1. clean Si(001)-2×1, strained by +3.0% in its plane, reaction In (adatom) + Si (top layer) → In (top layer) + Si (adatom) (an adatom's exchange into the top layer), 2.51 nm² cell: rev-vdW-DF2//r2SCAN+rVV10 (remark: not checked against measurements; a bare dimer is flat rather than buckled in some state; its electronic state is in doubt; on this stretched face a flat dimer may be lower) ΔrE 0.92 eV, ΔE_rxn, product at the best site found 0.74 eV
2. the reaction Zr(CH3C(CH2)CH3)F3* → ZrF3* + CH3C(CH2)CH3* on Al-terminated D023-ZrAl3(110): optB88-vdW//rev-vdW-DF2 (remark: this method puts whole depositions too far uphill) ΔE of reaction with adsorbates at infinite separation 0.53 eV